First-principles data

| Compound | Symmetry | Theory | Remark | Result |
|---|---|---|---|---|
| InAlGe2 | P4/mmm | PBEsol | doubtful | DOS near EF (about ±0.2 eV) 0.405 states/eV per atom; average band velocity magnitude at EF 10.33 10⁵ m/s |
| intermetallic Fe2Pt3Ni | C2/m | PBEsol | - | DOS near EF (about ±0.2 eV) 0.927 states/eV per atom; near-EF spin polarization -48.42 %; Voigt–Reuss–Hill shear modulus 101.1 GPa; Hill-averaged Young's modulus 264.8 GPa; largest single-site spin moment (m_max) 3.018 Bohr magnetons; isotropic Poisson ratio (VRH) 0.310 |
| ScZr3Ga2 | P-4m2 | MS0 | - | DOS near EF (about ±0.2 eV) 0.735 states/eV per atom |
| intermetallic La2PtGa3 | Imm2 | r²SCAN | - | DOS near EF (about ±0.2 eV) 0.679 states/eV per atom |